First-principles data

With DD-PBE0 on HSE06 geometries, we obtain for H<sub>i</sub>-Ti<sub>Al</sub> in wurtzite aluminium nitride (charge -2, spin 1, about Cs symmetry, nucleus: Ti with 1 H at 1.76 Å and 4 N at 2.11 to 2.19 Å, part of the defect and with the most spin) (remark: not checked against measurements) an e²qQ/h of ⁴⁷Ti of -35.8 MHz.
Calculations on Ru on Ti's site in rutile TiO2 (space group P42/mnm) (charge +2, spin 1, about C2 symmetry, nucleus: Ti with 6 O at 1.83 to 2.12 Å, 3.04 Å from the atom with the most spin, mean of 2 alike) with DD-PBE0 on HSE06 geometries (remark: not checked against measurements) yield an e²qQ/h of ⁴⁷Ti of -15.9 MHz.